inward diffusion of H at the Mo(110) surface, 1.8 H atoms/nm², from its most stable site up to 2.15 Å deep to that 2.15 to 4.3 Å deep / r2SCAN+rVV10 on rescaled rev-vdW-DF2 geometries / overall energy barrier without zero-point correction 0.26 eV
H diffusion from below toward the Si-terminated (111) facet of C54 TiSi2, axes a < b < c, 1.5 H atoms/nm², from its most stable site 2.15 to 4.3 Å deep to that up to 2.15 Å deep / rev-vdW-DF2 (remark: not checked against measurements; the clean surface is partly reconstructed) / overall energy barrier without zero-point correction 0.40 eV / zero-point energy correction to the barrier -0.06 eV / pre-exp. factor (300 °C) 1.3e+13 s⁻¹
crystalline SiO2 in the α-cristobalite form, (101) face, with 4.9 F atoms/nm², ligand transfer F* + Hacac → acac* + HF, which hands acac to a top Si atom (originally bonded to 3 O and 1 F), 1.63 nm² surface cell / rev-vdW-DF2//r2SCAN+rVV10 (remark: r2SCAN+rVV10 missed its lab check on barriers; the product has a lower form) / overall activation barrier including product desorption (maximum energy increase from any state to a subsequent one) 1.34 eV
fluorinated monoclinic ZrO2(-111), with 18.0 F per nm², ligand transfer F* + Hhfac → hfac* + HF, which hands hfac to a top Zr atom (originally bonded to 5 F and 3 O), 1.33 nm² cell / HSE06-D3(BJ)//r2SCAN+rVV10 (remark: r2SCAN+rVV10 missed its lab check on barriers; a lower path may exist; includes a rearrangement after desorption; the starting site has a lower form; the surface is metastable, as it has a lower form) / overall activation barrier including product desorption (maximum energy increase from any state to a subsequent one) 1.17 eV
H migration at Rh(110) (toward the bulk), 1.6 H atoms/nm², from the lowest-energy site within 2.15 Å below the surface to the lowest-energy site at a depth of 2.15–4.3 Å / rev-vdW-DF2 / overall energy barrier without zero-point correction 0.42 eV / zero-point energy correction to the barrier 0.05 eV / pre-exp. factor (300 °C) 7.4e+12 s⁻¹